DFT results

| Formula | Case | Method | Remark | Result |
|---|---|---|---|---|
| 4H-SiC/SiO2 heterostructure formed on the polar faces | O atom (bonded to 2 Si at 1.61 to 1.67 Å with an angle of 118°; 1.7 Å from the defect's centre; 3.0 Å into the amorphous SiO2 from the interface at the Si face (0001) of 4H-SiC) at a Si dangling bond (backed by three O) (charge 0; spin moment 1 μB; 4.6 Å into the amorphous SiO2 from the interface at the Si face (0001) of 4H-SiC) in a stack | PBEsol ΔSCF on HSE06 geometries | atoms' shifts narrowly missed their lab check; one small model of the interface; the mean of any spin-split line | O 1s BE shift vs. the same atom without the defect -0.10 eV |
| H-passivated Si(110) (one H per top Si atom) in which 2.4 H/nm² have been swapped for F | in-plane supercell area: 1.25 nm2 | HSE06//r2SCAN+rVV10 | r2SCAN+rVV10 missed its lab check on level shifts | E_VBM − E_vac for the upper half of the slab -5.49 eV; CBM of the slab's upper half vs. vacuum -3.85 eV |
| amorphous In2O3 | In atom (with a share of the trapped electrons; neighbours O at 2.10, 2.17, 2.25, 2.28 and 2.37 Å; nearest metal In at 2.94 Å; 5.31 Å from the defect) at interstitial H (charge -1; as a hydroxyl; nearest metals In at 2.5 Å, In at 2.5 Å, In at 2.6 Å, In at 2.8 Å and In at 2.8 Å) | LAK on r2SCAN geometries | such values missed their lab check, which had only other elements; a learned potential made the glass; it may ionize in a larger cell; metals trap two of the electrons, and in HSE06 such forms are almost never as stable as charge +1; includes a lasting rearrangement of the glass | nuclear quadrupole interaction constant C_Q(¹¹⁵In) 223 MHz; asymmetry parameter η of the electric field gradient tensor 0.66 |
| amorphous mixed oxide of indium, gallium and zinc in the atomic proportions 1:3:6 | nearest metal to an H on metal at an O vacancy holding one H (charge -1; with two electrons trapped on metals) | LAK ΔSCF on r2SCAN geometries | not checked against measurements; a learned potential made the glass; some sites may ionize in a larger cell; most sites are probably less stable than at charge +1 | dispersion (1 s.d.) of gallium 2p core-level shifts among the 6 such sites occupied by gallium 0.28 eV |